DFT results

[DFT-PBE] (10-10)-oriented 4H-SiC surface [P6_3mc, No. 186], 5.4 Å slab, dangling bonds saturated with H: EA = 1.9 eV
[MS2] NbSTe [R3m] (remark: doubtful: it includes the strain energy of another functional's geometry): formation enthalpy = -0.8 eV/atom
[DFT-PBE] (110)-oriented ordered Zr0.5Ti0.5Si2 surface [F222, No. 22], 6.4 Å thick film: E_vac − EF = 4.0 eV
[DFT-PBEsol] PbSnPCl [R3m]: cell parameter a = 4.128 angstrom, lattice parameter c = 21.25 angstrom
[WC] W [Im-3m]: mean density of states in a window of roughly ±0.4 eV centred on EF = 0.495 states/eV per atom
[DFT (LDA)] MnVInB2 [C2/m, No. 12] (remark: doubtful: it includes the strain energy of another functional's geometry): mixing energy relative to Mn2InB2 and V2InB2 in the Cmmm structure = 14.30 meV/atom
[r2SCAN+rVV10] hexagonal GeSb4Te7 [P-3m1], Pb substituting for Sb (site 2 of 2), 1 in 16 (remark: doubtful: it includes the strain energy of another functional's geometry): substitution energy E_sub = -0.5 eV
[DFT-PBE] (11-20)-oriented GeSi3C3Sn surface [P3m1, No. 156], 5.1 Å thick film: γ_surf = 1.0 J m⁻²
[DFT-PBEsol] (11-20)-oriented ordered Sn0.25Si0.75 surface [P3m1, No. 156], 6.0 Å slab, dangling bonds saturated with H: E_vac − E_VBM = 5.1 eV
[HSE06@PBE] ordered W0.5Mo0.5STe [Cm, No. 8], isolated sheet, 2 layers thick: E_vac − E_VBM = 5.1 eV
[DFT-PBE] KBa2AsBr2 [Amm2, No. 38], substitutional calcium impurity at the barium site, sublattice concentration 1/8: computed maximum gap around the Fermi energy = 1.085 eV, computed HOMO-LUMO gap = 1.085 eV
[DFT-PBE] (11-20)-oriented CuPt-ordered In0.5Al0.5P surface, 6.1 Å thick film: computed bandgap energy = 0.7 eV; vs expt.: In0.5Al0.5P (alloy, F-43m): smallest direct gap 2.61 eV (film, 6e+17 carriers per cm³, p-type cladding layer in laser structure, photoreflectance)
[DFT-PBE] MoSTe, neutral vacancy on the sulfur sublattice in a sheet, 36-atom simulation cell, biaxially strained in-plane by +1%: computed maximum gap around the Fermi energy = 0.461 eV, computed HOMO-LUMO gap = 0.461 eV
[DFT-r2SCAN] ordered Sn0.5Si1.5GeN4 [Pm, No. 6]: average distance between Ge and its 4 nearest neighbours = 1.844 angstrom, average distance between Si and its 4 nearest neighbours = 1.760 angstrom
[rev-vdW-DF2] 2H-NbS2 [P6_3/mmc, No. 194], neutral boron in an interstitial position, 24 atoms per supercell: mean density of states in a window of roughly ±0.4 eV centred on EF = 0.473 states/eV per atom
[DFT-PBE] Hf3N4 [I41/amd], In substituting for Hf (4-fold site), 1 in 12 (remark: doubtful: the moment doesn't fit the electron count, so bands are partly filled on this k-mesh): net spin magnetisation per cell = 0.667 μ_B, maximum atom-resolved spin moment = 0.045 μ_B